Computed values

compound & system & method & remark & ¹⁷O quadrupolar coupling constant C_Q [MHz] & quadrupolar asymmetry \\
\hline
amorphous InGaZnO_x (In/Ga/Zn molar ratio 4/1/1) & O atom (of a hydroxyl; neighbours In at 2.23 Å (which has 5 O), In at 2.24 Å (6 O), In at 2.27 Å (6 O); H at 0.987 Å; 0.99 Å from the defect) at two interstitial H from a split H2 (charge 0; as one H on metal and a hydroxyl; the metals nearest to either H are In at 1.8 Å, In at 2.6 Å, In at 2.6 Å, In at 2.6 Å and In at 2.7 Å) & r²SCAN & such values missed their lab check; a learned potential made the glass & -4.67 & 0.59 \\